Computed values

β-Si$_{3}$N$_{4}$ [P6$_{3}$/m], Si-site Ga, in the q = -1 charge state | r²SCAN | QTAIM charge of a single N atom 3.4 Å away from the defect centre: -2.33 e